Calculated properties

| Compound | Symmetry | Case | Theory | Remark | Result |
|---|---|---|---|---|---|
| MgSn(PO<sub>4</sub>)<sub>2</sub> | C2/m | - | r²SCAN | - | specific heat at constant volume at 298 K 0.577 J/g·K |
| Sr2MgWO6 | Fm-3m | holes | r²SCAN+SOC | - | thermoelectric power at 300 K and a carrier density of 1e+18 cm⁻³ 726 μV/K; thermoelectric power at 300 K and a carrier density of 1e+19 cm⁻³ 528 μV/K; thermoelectric power at 300 K and a carrier density of 1e+20 cm⁻³ 332 μV/K; thermoelectric power at 300 K and a carrier density of 1e+21 cm⁻³ 154 μV/K |
| ZnGa<sub>2</sub>GeN<sub>4</sub> | I-42m | - | r²SCAN | without LO-TO splitting | top zone-centre optical mode 734 cm^-1 |
| CaB5O7F3 | Cmc21 | holes | HSE06+SOC | - | maximum PF/τ at 300 K 10 ×10¹⁰ W/(m K² s); maximum PF/τ at 600 K 19 ×10¹⁰ W/(m K² s); maximum PF/τ at 900 K 19 ×10¹⁰ W/(m K² s) |
| SrAl<sub>2</sub>Ge<sub>2</sub>O<sub>8</sub> | P-3 | - | r²SCAN | - | volume 14.6 A^3/atom |
| strontium chlorapatite (Sr<sub>5</sub>(PO<sub>4</sub>)<sub>3</sub>Cl) | - | - | r²SCAN | - | max. phonon frequency 1102 cm^-1; average phonon frequency ⟨ω⟩ 406 cm^-1; T<sub>D</sub> derived from the average phonon frequency 780 K; max. phononic bandgap width 344 cm^-1; zero-point energy (ZPE) 75.6 meV per atom; specific heat at constant volume at 298 K 0.499 J/g·K |
| L10 titanium aluminide | - | - | r²SCAN | - | max. phonon frequency 337 cm^-1; average phonon frequency ⟨ω⟩ 245 cm^-1; T<sub>D</sub> derived from the average phonon frequency 471 K; max. phononic bandgap width 0 cm^-1; zero-point energy (ZPE) 45.6 meV per atom; specific heat at constant volume at 298 K 0.590 J/g·K |
| Cd<sub>5</sub>(BO<sub>3</sub>)<sub>3</sub>F | Cm | - | r²SCAN | signs depend on the cell's orientation | e<sub>31</sub> 0.56 C m⁻²; e<sub>32</sub> 1.04 C m⁻²; e<sub>33</sub> 0.07 C m⁻²; e<sub>35</sub> -0.13 C m⁻² |
| AuInTe<sub>2</sub> | I-42m | - | r²SCAN+rVV10 | - | volume 33.4 A^3/atom |
| CaAl2Te4 | P4/nbm | at 300 K | r²SCAN+rVV10 | - | frequency ω at which the normalized cumulative κ<sub>L</sub> of 100 nm grains reaches 50% 50 cm^-1; frequency ω at which the normalized cumulative κ<sub>L</sub> of 100 nm grains reaches 90% 309 cm^-1 |
| IrAsS<sub>4</sub> | C2/m | at 300 K | r²SCAN+rVV10 | - | median phonon MFP for thermal transport 77 nm; median velocity of the phonons responsible for heat conduction 3.3 km/s; thermal-conductivity-weighted median phonon lifetime 21 ps |
| NdY<sub>3</sub>S<sub>6</sub> | P2<sub>1</sub>/m | at 300 K | r²SCAN | - | phonon frequency below which 50% of the heat is carried 49 cm^-1; phonon frequency below which 90% of the heat is carried 123 cm^-1 |